Computed values

anatase TiO2 [I41/amd]
functional: PBEsol
elastic tensor component C33: 192.1 GPa
elastic tensor component C44: 45.28 GPa
Poisson's ratio (Voigt–Reuss–Hill average): 0.364
polycrystalline longitudinal sound velocity: 8.274 km s⁻¹
S-wave velocity of the polycrystalline material: 3.830 km s⁻¹
elastic Debye temperature θD: 571.5 K
experiment: TiO2 (P42/mnm): Poisson's ratio 0.28 (296 K, purity 99.6%, sample density 4.01 g/cm3); TiO2 (rutile, P42/mnm): longitudinal speed of sound 9.27 km/s (polycrystal), transverse speed of sound 5.04 km/s, Debye temperature 781 K (from elastic constants, averaged acoustic velocities)